Simulation summary

* B3 BeS, at 12 GPa: PET-OMAD-S (machine-learned potential) directionally averaged lattice thermal conductivity κ_L at 300 K 343.6 W/(m·K), average κ_L at 300 K (isotopically pure) 399.0 W/(m·K)